formula, space group, theory, remark, formation energy per atom [eV atom⁻¹]
ordered Hg0.5Cd0.5Se0.5Te0.5, No. 160, AM05, -, -0.3
ordered Na0.5Li0.5BH4, No. 38, PET-MAD-S 1.6 (machine-learned potential), -, -0.3
LaRh2As2, No. 129, DFT-PBE, -, -1.0
ZrTiC2, C2/m, DFT-PBEsol, -, -0.8
Cr2CGe MAX phase, No. 194, MACE-MPA-0 (machine-learned potential), -, -0.1
Hf3Bi2S3, P-62m, DFT-PBE, doubtful: it includes the strain energy of another functional's geometry, -0.8
ZrSiGe2, P3m1, DFT (LDA), -, 0.4
NaScSn2O6, No. 121, DFT-PBEsol, doubtful: it includes the strain energy of another functional's geometry, -2.0
Pb2CoSe2Te, No. 156, DFT-PBEsol, -, -0.3
Ni3GeSi2, No. 6, DFT (LDA), doubtful: it includes the strain energy of another functional's geometry, -0.4
Co2InAlO5, No. 194, PBE+U, -, -2.1
CoNbO4, No. 12, PBE+U, -, -2.3